Calculated properties

r2SCAN+rVV10 predicts that the reaction F(g) → F(surface) on (112̄0) face of 4H-SiC, initially bare, after uptake of 22.4 F per square nanometre (1.07 nm² cell) (remark: this method missed its lab check on metals; a rebuilt layer, which a real surface needn't reach) has a mean reaction energy (from zero up to this coverage) of -5.08 eV.

GGA-PBEsol gives the band of the Si-O stretch of OH bonded to Si (mixed with the bend of OH bonded to Si; motion of the slab's own bonds; the higher in wavenumber of 2 such; one mode per cell) at the reacting site before the step O-MoOCl3* + H2S → O-MoOCl2(SH)* + HCl (earlier: MoOCl4 binds at O-H and loses Cl as HCl) on (101)-oriented alpha-cristobalite SiO₂ with 4.9 Q3 Si-OH surface sites per nm² (1.6 nm² cell) (remark: not checked against measurements; rough, from few k-points) an infrared intensity (per cell, summed over both in-plane directions) of 2.3 km/mol.

harmonic transition-state theory on rev-vdW-DF2 predicts that the reaction Ru(EtCp)2* + O* → Ru(EtCp)* + cyclo[C(CH2CH3)CHCH(O)CHCH]* on Ru(10-11) (remark: this method missed its lab check on barriers; only an estimate, as no saddle converged) has a log10 of the forward rate constant in s⁻¹ (200 °C, per site at unit coverages) of -5.0, a log10 of the forward rate constant in s⁻¹ (300 °C, per site at unit coverages) of -1.7, a log10 of the forward rate constant in s⁻¹ (400 °C, per site at unit coverages) of 0.6 and a log10 of the backward rate constant in s⁻¹ (300 °C, per site at unit coverages) of -16.6.

r2SCAN on HSE06 geometries gives the complex formed by silicon substituting for hafnium and titanium substituting for hafnium in o-HfO₂ (No. 29) (charge +1, spin 1/2, about C1 symmetry, nucleus: Si with 6 O at 1.77 to 1.86 Å, part of the defect, 1.83 Å from the atom with the most spin) (remark: a lower, rearranged state exists; the electron may be partly the host's own) a net spin on the atom (in its Voronoi cell) of -0.013 electrons.

ωB97M-V/SMD//B3LYP-D4 predicts that the first transition state in the aqueous cleavage of the Zn-O bond of Zn(OH)(H2O)2-OGa(OH)2(H2O) (a cluster model of an oxide of In, Ga, Zn or Sn, such as IGZO or ITO) by HF (3 further explicit waters, etchant at 1 mol/L, a path on which the metal first binds the new group; at this point: Zn-F forms) has a Zn-O Wiberg bond order (bond to the leaving group) of 0.15.

r2SCAN molecular dynamics predicts that one impact of a neutral 15 eV Ar atom on molybdenum (110) with 0.5 monolayer of adsorbed oxygen in threefold hollow sites, forming a (2×1) superstructure (incident along the normal, aimed at a point 0.1 Å from the highest atom, which is O, on a line that passes 0.10 Å from O 1.1 Å above the top and 1.65 Å from Mo at the top, slab at 0 K, depths below the host's highest atom, negative above it) (remark: one trajectory, not a mean) has a depth of the projectile (at 94.7 fs) of -2.42 Å, a depth of the projectile (at 115.7 fs) of -3.04 Å, a depth of the projectile (at 136.7 fs) of -3.66 Å and a depth of the projectile (at 157.7 fs) of -4.28 Å.

GGA-PBEsol gives Sn_4 cluster on TiN(111) with F at 100% of the next-layer N sites (lowest form found, unreacted with the surface) (remark: the same calculation in r2SCAN+rVV10 missed its lab check; an idealized termination) an energy to split into adsorbed clusters of 2 and 2 atoms of 4.28 eV.

r2SCAN+rVV10 with HSE06 band edges gives interstitial Ru in Bi3SbTe6 (R-3m) (an ordered alloy) (remark: a lower state may be missing; a charge may not be stable; a further charge may be stable; this method missed its lab check) a lowest stable charge of -2 e.

binary-encounter-Bethe (BEB) theory on Hartree-Fock orbitals with an ωB97M-V threshold predicts that gaseous OsH2 (name: osmium dihydride) (remark: not checked against measurements) has a total electron-impact ionization cross section at 10 eV of 0.241 Å² and a total electron-impact ionization cross section at 12 eV of 0.824 Å².

transition-state theory with Eckart tunneling on PW6B95-D3(BJ)//ωB97X-D3(BJ) gives the vapor-phase conversion of In(CH₃)₃ and NH₂ into In(CH₂)(CH₃)₂ and NH₃ by an abstraction mechanism a log10 of the rate constant in cm³ molecule⁻¹ s⁻¹ (100 °C, high-pressure limit) of -16.4, a log10 of the rate constant in cm³ molecule⁻¹ s⁻¹ (200 °C, high-pressure limit) of -15.9, a log10 of the rate constant in cm³ molecule⁻¹ s⁻¹ (300 °C, high-pressure limit) of -15.5 and a log10 of the rate constant in cm³ molecule⁻¹ s⁻¹ (400 °C, high-pressure limit) of -15.2.

ωB97M-V/SMD//B3LYP-D4 predicts that Si–N bond cleavage in Si(NH₂)₃-NH₂ (silicon nitride cluster model) via acid hydrolysis with aqueous H₃O⁺ (6 further explicit waters, etchant at 1 mol/L, associative path) (remark: this method missed its lab check) has an electronic energy of the third intermediate relative to the separated reactants (adduct) of -170.7 kJ/mol, an electronic energy of the fourth transition state relative to the separated reactants (Si-N breaks) of -111.6 kJ/mol and an electronic energy of the product complex relative to the separated reactants of -233.9 kJ/mol.

r²SCAN gives a Ga atom (bonded to 5 O at 1.85 to 2.09 Å) in amorphous oxide of In and Ga in the atomic ratio 1:1 (defect-free, quenched sample 6) (remark: such values missed their lab check; a learned potential made the glass) a quadrupole coupling C_Q of ⁷¹Ga of -16.6 MHz and a field-gradient asymmetry η of 0.61.

r²SCAN predicts that AlAs (F-43m) with Si on 6.25% of the Al sites (1.4×10²¹ cm⁻³) (periodic array of neutral dopants, at the undoped r2SCAN lattice) (remark: not checked against measurements) has a change from spin-orbit coupling in the Fermi level's depth in the band (undoped host with as many electrons in rigid bands) of 0.000 eV.

optB88-vdW//rev-vdW-DF2 gives CH₃CH(CH₃)NH₂ on the Al-terminated (101̄1) surface of Ni₂Al₃ (remark: the same calculation in rev-vdW-DF2 missed its lab check) an adsorption energy (negative if bound) of -1.40 eV and a formation energy (against CH4(g), NH3(g) and H2(g)) of 0.68 eV.

ωB97X-D3(BJ) predicts that the gas-phase reaction Rh(Me-amd)(CO)₂ + NH₂ → Rh(CH₃NC(CH₂)NCH₃)(CO)₂ + NH₃ (Me-amd: N,N'-dimethylacetamidinate) has a C-H distance (reacting bond in the first reactant) of 1.10 Å, a C-H Mayer bond order (reacting bond in the first reactant) of 0.94, a Hirshfeld charge on the Rh in the first reactant of 0.22 e and a Hirshfeld charge on the C at the reaction site in the first reactant of -0.10 e.

r2SCAN+rVV10 gives Cl₂ adsorbed on hydroxylated β-Ga₂O₃(010) with 5.8 terminal OH and 5.8 bridging OH per nm² (coverage 0.73 per nm², intact) a deformation energy of the surface of 0.56 eV, a deformation energy of the adsorbate of 0.25 eV, an interaction energy of the deformed adsorbate and surface of -1.36 eV, a nonlocal dispersion term of the adsorption energy of -0.26 eV, a zero-point energy change on adsorption of 0.03 eV and a highest harmonic wavenumber of the adsorbate of 339 cm-1.

r2SCAN+rVV10 gives a free-standing (110)-cut membrane of rutile-structured TiO₂ (P42/mnm) comprising 6 cationic layers (2×1 cell, bare, doped with 1 Y for Ti and 1 interstitial H per 38 Å² cell, dopants in the second cation layer) (remark: not checked against measurements) a solution energy (taking up bixbyite Y2O3 and H2O and giving off rutile TiO2) of 0.599 eV per Y and a change on doping in the vacuum-level step (face near the dopants minus far face) of 0.19 eV.

r²SCAN predicts that Sc on Ga's site next to interstitial H in wurtzite GaN (P63mc) (charge +1, atom: Sc with 4 N at 2.04 to 2.15 Å, part of the defect) has a Bader charge of Sc (ground state) of 1.90 e.

HSE06 gives interstitial Rh in α-Al2O3 (R-3c) (charge +1, spin 1, about S6 symmetry, nucleus: Al with 6 O at 1.82 to 2.09 Å and 1 Rh at 2.24 Å, 2.24 Å from the atom with the most spin, mean of 2 alike) (remark: the isotropic part lacks core polarization) a principal ²⁷Al hyperfine value (smallest in size) of -14.8 MHz, a principal ²⁷Al hyperfine value (middle in size) of -16.9 MHz and a principal ²⁷Al hyperfine value (largest in size) of -16.9 MHz.

r²SCAN predicts that an In atom (bonded to 5 O; to 6 O without the defect; 2.36 Å from the defect) at an O vacancy (charge +2; the missing O was bonded to 4 In; nearest metals In at 2.4 Å, In at 2.4 Å, In at 2.6 Å, In at 2.7 Å and Ga at 3.3 Å) in amorphous multicomponent oxide with In, Ga and Zn cations in a mole ratio of 3:2:1 (remark: such values missed their lab check, which had only other elements; a learned potential made the glass; includes a lasting rearrangement of the glass) has a quadrupole coupling C_Q of ¹¹⁵In of 149 MHz and a field-gradient asymmetry η of 0.86.

LAK on r2SCAN geometries predicts that an In atom (bonded to 6 O; 2.47 Å from the defect) at an O vacancy (charge 0; the missing O was bonded to 4 In; nearest metals In at 1.8 Å, In at 1.9 Å, In at 2.4 Å, In at 2.5 Å and Ga at 3.5 Å) in amorphous In-Ga oxide (In:Ga = 2:1) (remark: such values missed their lab check, which had only other elements; a learned potential made the glass) has a quadrupole coupling C_Q of ¹¹⁵In of 255 MHz.

ωB97X-D3(BJ) predicts that the TS of the ligand exchange SnCl₂(g) + GeH₄(g) → SnHCl(g) + GeH₃Cl(g) (singlet path) has a magnitude of the imaginary frequency of 347 cm-1, a Sn-Ge distance (additional bond between the two reactants) of 3.25 Å, a Sn-Ge Mayer bond order (additional bond between the two reactants) of 0.20 and a total Hirshfeld charge on the first reactant's atoms of -0.06 e.

one-shot HSE06 on r2SCAN+rVV10 orbitals and geometries gives a free-standing (211) slab of antipolar orthorhombic (Pbca) ZrO₂ with 5 cation layers (indexed on a 10.1 × 5.3 × 5.1 Å cell, at -3% biaxial strain, bare) (remark: not checked against measurements) a surface energy (mean of both faces, relative to the equally strained crystal) of 1.0 J/m², an energy relative to the bulk monoclinic (P21/c) phase without strain of 391.2 meV per cation and an energy of the equally strained crystal that it was cut from relative to the bulk monoclinic (P21/c) phase without strain of 132.1 meV per cation.

PBEsol on HSE06 geometries predicts that Tc on Ti's site in rutile TiO2 (P42/mnm) (charge -1, spin 1, about D2h symmetry, nucleus: Tc with 6 O at 2.00 to 2.05 Å, part of the defect and with the most spin) (remark: not checked against measurements) has a quadrupole coupling eQVzz/h of ⁹⁹Tc of -16.9 MHz.